r²SCAN+rVV10 with independent particles and HSE06's gap, at long wavelengths run on CaSn4Te5 [I4/mmm] finished: static birefringence Δn (IPA) = 0.961, static refractive index in the independent-particle approximation = 5.76